* tetragonal (P42/nmc) Hf0.5Zr0.5O2, stress-free, one quasi-random Hf16Zr16O64 cell: r2SCAN (remark: not checked against measurements) average ion-clamped dielectric constant ε_∞ 4.91
* EtSH adsorbed on bare θ-TaN(0001), ending in Ta, coverage 1.12 per nm², intact: vdW-DF2 (remark: the same calculation in r2SCAN+rVV10 missed its lab check; the surface is metastable, as it has a lower form; at best metastable, as a reacted form is lower in r2SCAN+rVV10) E_ads (negative for stable adsorption) -1.45 eV
* α-cristobalite SiO2(101) with 4.9 single silanols per nm², C atom (in C13H17HfO4; bonded to H, O and 2 C) of the adsorbed product of the step O-Hf(MeCp)2(OMe)* + O3 → O-Hf(MeCp)(OMe)(MeCpO3)* (earlier: Hf(MeCp)2Me(OMe) binds at O-H and loses Me as CH4), coverage 0.61 per nm²: r2SCAN ΔSCF on r2SCAN+rVV10 geometries (remark: its lab check passed, but had no case like this; the product may have lower forms) C 1s core-level binding energy (CLBE, from the surface's pre-adsorption vacuum level, aligned to one measured peak) 291.78 eV
* Ca-alloyed SrTiO3 perovskite with 4 Ca on the Sr sublattice per 8 formula units, one quasi-random cell, (001) film at +2% biaxial strain, space group Pm, pseudocubic axes a ≤ b: LDA (remark: not checked against measurements; the perovskite cell's tilts and polarity may come from its cation order; for one orientation of the dopants) mean interoctahedral B–X–B bond angle 159.5 degrees
* dissociation of adsorbed CHOH into adsorbed COH and H on the Co/Si-terminated CoSi(100) surface: r2SCAN+rVV10//rev-vdW-DF2 (remark: not checked against measurements; the slab's lower magnetic state isn't used) energy of reaction with all species adsorbed separately 0.59 eV
* gaseous NF2⁻, singlet, anion of: nitrogen difluoride: r2SCAN-D4//ωB97X-D3(BJ) ΔE(singlet → triplet) excluding zero-point energy 0.06 eV
* clean Ru(0001), tricarbonyl(1,3-cyclohexadiene)ruthenium adsorbed on a full inhibitor layer of butylphosphonic acid (bound by BuPO3H2 → PC4H10O3* + ½ H2; 5.7 per nm²), less one molecule per cell,, 1.57 nm² cell, gas at 10 Pa: transition-state theory on r2SCAN+rVV10 (remark: not checked against measurements; the reference layer relaxed to a lower form; with estimated vibrations) log10 θ_eq of the intact molecule at 250 °C, neglecting reactions -9.5
* AbA BaC structure of the antiparallel (AP) bilayer with PtS2 above H-MoTe2, sites lettered from the bottom, anions in capitals, strained to a common lattice: HSE06 on r2SCAN+rVV10 geometries (remark: not checked against measurements) vacuum-aligned VBM at K (upper-side vacuum) -5.390 eV, layer-projected weight of the valence band maximum (VBM) on layer 1 from the bottom 99 %, layer-projected weight of the valence band maximum (VBM) on layer 2 from the bottom 1 %, conduction band edge E_c at 0.70 of the Γ–K distance from the zone center, relative to the vacuum level on the upper side -4.382 eV, CBM weight on layer 1 from the bottom 8 %, CBM weight on layer 2 from the bottom 92 %
* amorphous HfO2 surface bearing 6.7 OH groups per nm², reaction O-H* + Hf(NMe2)4 → O-Hf(NMe2)3* + HNMe2 (Hf(NMe2)4 = tetrakis(dimethylamido)hafnium) at a full inhibitor layer of 1,3-dimethylimidazol-2-ylidene (bound by IMe + H* → C5H9N2*; 0.8 per nm²), 1.19 nm² cell, gas at 10 Pa: transition-state theory on HSE06-D3(BJ)//r2SCAN+rVV10 (remark: not checked against measurements; one patch of a glass that a learned potential made; with estimated vibrations) log10 of the rate constant of the reverse reaction in s⁻¹ at 250 °C 3.1, E_a for desorption of the gaseous product (Arrhenius, 250 °C) 0.84 eV, lg(k_des/s⁻¹) for gaseous product desorption, T = 250 °C 11.1, log10 of the probability of reaction per gas-surface collision at 250 °C 0.0
* the aqueous cleavage of the Ga-O bond of Ga(OH)F(H2O)-OGa(OH)2(H2O) (a cluster model of Ga2O3) by H2O2 (keeping its O-O bond), 3 further explicit waters, etchant at 1 mol/L, a path on which the metal first binds the new group: PBE0-D3(BJ)/SMD//B3LYP-D4 (remark: this method missed its lab check; the change with temperature is unreliable; the metal has fewer neighbors than in many solids, so may react far more easily than its film; the metal may hold too few waters; ωB97M-V's barriers on metals are below measured ones; forms with a further bridge, which can be much lower, were left out) log10 k (Eyring, per bond, k in s⁻¹, 80 °C, 1 M etchant) 4.8
* wurtzite-phase GaN in which arsenic occupies 8.33% of the anion positions, stress-free, Ga48N44As4 cell: LDA (remark: not checked against measurements) static dielectric tensor component ε_11 = ε_22 at constant strain (3 ∥ c) 10.74, static dielectric constant parallel to c at constant strain, ε_∥^S 12.48
* amorphous Ga2O3, O atom (bonded to 3 Ga at 1.85 to 1.98 Å) (the higher in coupling of 2 such), defect-free, quenched sample 3: r2SCAN with semicore states (remark: such values missed their lab check; a learned potential made the glass) ¹⁷O C_Q 3.87 MHz